DFT results

Ta₁₀SiGe (C2/m) | PET-OMat-S (machine-learned potential) | volume 17.6 Å³ per atom
CuPdLa₂ (Fm3̄m) | r2SCAN | volume 24.6 Å³ per atom
AlB₂N₃ (P4̄m2), pressure: 4.5 GPa | PET-OMat-S (machine-learned potential) | volume 7.2 Å³ per atom
GaSb₂BAs₄ (P3m1) | PBEsol | volume 23.6 Å³ per atom